Simulation summary

crystal  case  method  remark  common logarithm of the fraction of sites occupied by the intact molecule at equilibrium at 250 °C, disregarding reactions
amorphous SiO$_{2}$ with 4.1 OH/nm²  HfCl4 adsorbed on a full inhibitor layer of (3-aminopropyl)triethoxysilane (bound by APTES + H* → SiC7H18NO2* + C2H6O; 1.4 per nm²), less one molecule per cell,, supercell area 1.45 nm², p$_{gas}$ = 10 Pa  transition-state theory on HSE06-D3(BJ)//r²SCAN+rVV10  not checked against measurements; one patch of a glass that a learned potential made; the slab has a lower form; with estimated vibrations  0.0